Calculated properties

At the r2SCAN+rVV10 level, C4H6N2O in Fdd2, no. 43 shows a mean electron mass of 6.40 m_e.
At the r2SCAN+U level, YCu4Co3O12 in Im-3, no. 204 shows a mean electron mass of 2.20 m_e.
According to r2SCAN+rVV10, Ba2CdAs2 in Cmc2_1, no. 36 has a mean electron mass of 0.19 m_e.
At the r2SCAN+U level, Li4FeTaO6 in C2, no. 5 shows a mean electron mass of 23.00 m_e.
At the r2SCAN+rVV10 level, Rb2KAu3Bi2 in R-3m, no. 166 shows a mean electron mass of 0.27 m_e.
At the r2SCAN meta-GGA level, sodium tetrathiosilicate (Na4SiS4) in P-42_1c, no. 114 shows a mean electron mass of 0.33 m_e.
At the r2SCAN meta-GGA level, K2AgAcF8 in P-1, no. 2 shows a mean electron mass of 35.00 m_e.
According to r2SCAN meta-GGA, silver(III) fluoride (AgF3) in Im-3, no. 204 has a mean electron mass of 0.93 m_e.
According to r2SCAN meta-GGA, CaAgP in P2_1/m, no. 11 has a mean electron mass of 0.13 m_e.
At the r2SCAN+rVV10 level, SrGe3Se4 in Pm, no. 6 shows a mean electron mass of 0.35 m_e.
According to r2SCAN+U, ZnCoGe2O6 in P-1, no. 2 has a mean electron mass of 0.33 m_e.
According to r2SCAN+rVV10, NaBiSeS in R3m, no. 160 has a mean electron mass of 0.24 m_e.
According to r2SCAN meta-GGA, TlYSi2O6 in C2/c, no. 15 has a mean electron mass of 1.30 m_e.
At the r2SCAN+rVV10 level, InGaTe3 in P2_1/c, no. 14 shows a mean electron mass of 0.55 m_e.
At the r2SCAN+rVV10 level, PbY2I2 in R-3m, no. 166 shows a mean electron mass of 0.40 m_e.
According to r2SCAN+rVV10, Mg2Cd2TeSe3 in C2 has a mean electron mass of 0.18 m_e.